DFT results

Calculations on TaNbWSe₅S [Cm] with r²SCAN+D3(BJ)-ATM (remark: doubtful: it includes the strain energy of another functional's geometry) yield an energy of mixing ΔE_mix (reference states: TaNbWS₆ and TaNbWSe₆, both in space group Cm) of -5.870 meV atom⁻¹.